We ran r2SCAN on the (110) facet of BaCaZn in P4/mmm, No. 123 (5.5 Å film) and found that its calculated band gap is 0.00 eV.
When a neutral Pt vacancy (next to 5 Ni and 7 Pt) in Pt7Ni5 in P2/m (24-atom cell, Pt-rich) is calculated with r²SCAN+rVV10 (remark: doubtful: it includes the strain energy of another functional's geometry), the formation energy is 1.55 eV.
We ran r²SCAN+D4 on the (11-20) facet of MgS2 in R-3m, No. 166 (9.8 Å film) and found that its electron affinity is 3.73 eV.
We ran r²SCAN+D3(BJ) on the (001) facet of Ga2Al in P4/mmm, No. 123 (18.4 Å film) and found that its density of states within about 0.2 eV of the Fermi level is 0.325 states/eV per atom.
We ran PBEsol on the (100) facet of Na2PdSe2 in Cmc21, No. 36 (5.5 Å film) and found that its work function is 4.04 eV.
When substitutional Sn on the Bi site (site 2 of 2) in xilingolite (Pb3Bi2S6) (12.5% Sn) is calculated with HSE06, the calculated gap between filled and empty levels is 0.000 eV.
We ran optB86b-vdW on the (100) facet of MgZn2Al2 in I4/mmm, No. 139 (11.6 Å film) (remark: doubtful: it includes the strain energy of another functional's geometry) and found that its surface energy is 1.15 J/m2.
We ran PET-MAD-S 1.6 (machine-learned potential) on FrLiMgTe2 in I-4m2, No. 119 and found that its bulk modulus is 19 GPa.
When the (11-20) facet of CePdSb in P63/mmc, No. 194 (4.6 Å film) is calculated with PBEsol, the mean distance to the nearest neighbour is 2.744 Å, the distance between the film's outermost nuclei is 2.927 Å and the shortest distance between two atoms is 2.700 Å.
When Mg2MnSe3 in Imm2 is calculated with LDA (remark: not the ground state), the hole mass (harmonic mean over directions) is 0.881 m_e and the largest spin moment on one atom is 4.585 μB.
We ran MACE-MPA-0 (machine-learned potential) on substitutional Ni on the Au site in AuSb2S2 in P-1, No. 2 (1 in 6) (remark: doubtful: it includes the strain energy of another functional's geometry) and found that its substitution energy is -0.27 eV.
We ran r2SCAN on the (001) facet of NaCl-type GaTe (8.7 Å film) and found that its surface energy is 0.26 J/m2.
We ran LDA on Sb substituting for Pb in Y3PbC in Pm-3m (1 in 8) and found that its density of states within about 0.4 eV of the Fermi level is 0.449 states/eV per atom.
When Rh6CoNiAl8 in I4/mmm is calculated with r2SCAN, the density of states within about 0.4 eV of the Fermi level is 0.356 states/eV per atom and the energy of mixing from Rh3CoAl4 and Rh3NiAl4 in the P4/mmm structure is 8.301 meV/atom.
When W substituting for Nb (site 2 of 2) in TaNb2N3 in Imm2 (1 in 8) is calculated with PBEsol, the substitution energy is 1.61 eV.
We ran PBEsol on a neutral B monovacancy in Ta2NbB6 in P-31m, No. 162 (27-atom cell, from the pure elements) and found that its formation energy is 0.03 eV.
When the (001) facet of Ba3Si2As4 in C2/c, No. 15 (9.7 Å film) is calculated with r2SCAN, the surface energy is 0.38 J/m2.
When a sheet of Ga2SeS is calculated with PBEsol+D3, the electron affinity is 4.00 eV.
We ran PBEsol on the (110) facet of ScAg8Zn2 in C2/m, No. 12 (11.9 Å film) and found that its work function is 4.28 eV.
We ran mBEEF on NbN in P-62m, No. 189 and found that its density of states within about 0.4 eV of the Fermi level is 0.146 states/eV per atom.
When Co5CuAl6 in Cmmm, No. 65 is calculated with LDA, the density of states within about 0.4 eV of the Fermi level is 0.566 states/eV per atom and the largest spin moment on one atom is 0.000 μB.
We ran BEEF-vdW on LaNi4B in P6/mmm and found that its density of states within about 0.4 eV of the Fermi level is 0.569 states/eV per atom.
When the (11-20) facet of CoNiCu3 in R3m, No. 160 (6.2 Å film) is calculated with PBEsol, the magnetic moment is 0.41 μB/atom.
When a neutral Ni antisite on the Co site in CoPdNi2 in Cm, No. 8 (36-atom cell) is calculated with r2SCAN, the mean outward shift of the defect site's first shell of neighbours is -0.002 Å and the largest shift of a host atom is 0.015 Å.
When ordered MoS1.25Se0.5Te0.25 in Pm, No. 6 is calculated with PET-MAD-S 1.6+D3(BJ) (machine-learned potential) (remark: without LO-TO splitting), the highest zone-center phonon is 420 cm-1.
When a neutral vanadium monovacancy in LaV2Si2C in P4/mmm, No. 123 (24-atom cell) is calculated with MS1 (remark: doubtful: the cells may be in different spin or electronic states, so their differences needn't come from the stated change), the density of states within about 0.4 eV of the Fermi level is 0.412 states/eV per atom.
When substitutional Nb on the Pb site in β-PbO2 (1 in 8) is calculated with PET-OMAD-S+D3(BJ) (machine-learned potential), the substitution energy is -6.40 eV.
We ran HSE06+D3(BJ) on VTaCSe2 in P3m1, No. 156 and found that its calculated band gap is 0.00 eV.
When substitutional Cd on the Ag site in Au3Ag2Bi3 in P63/mcm, No. 193 (1 in 8) is calculated with HSEsol, the density of states within about 0.4 eV of the Fermi level is 0.316 states/eV per atom.
When a sheet of ZnBi2F12 in P-1 (1 layer) is calculated with HSE06+D3(BJ), the ionization potential is 12.16 eV.
When ordered Hf0.5Zr0.25Ti0.25S2 in Pm, No. 6 is calculated with TASK, the hole mass (harmonic mean over directions) is 0.386 m_e.
We ran PET-OMat-S+D3(BJ) (machine-learned potential) on InGa2Te3 in Cm, No. 8 and found that its volume is 31.5 Å³/atom.